DFT results

Crystal, Space group, Case, Method, Vacuum work function [eV]
cubic strontium disilicide(0 0 1) surface, -, 4.9 Å film, PBE+D3(BJ), 2.93
D022 Pt3V(1 0 0) surface, -, 7.7 Å film, GGA-PBEsol, 5.20
AgSc, -, "(110) film, about 7 Å thick, with Zn for the outermost Sc", GGA-PBE, 4.14
NiAs-type nickel bismuthide(10-10) surface, -, 14.2 Å film, GGA-PBE, 4.12
Pt2Ir(0 0 1) surface, "Immm, No. 71", 16.7 Å film, GGA-PBE, 5.34
MnP-type palladium monosilicide(0 1 0) surface, "Pnma, No. 62", 6.8 Å film, GGA-PBEsol, 4.64
Ga3Zr(1 0 0) surface, "I4/mmm, No. 139", 3.9 Å film, DFT-LDA, 3.89
yttrium(III) phosphide (YP), "Fm-3m, No. 225", "(0 0 1) surface plane, 11.2 Å film", GGA-PBE, 4.02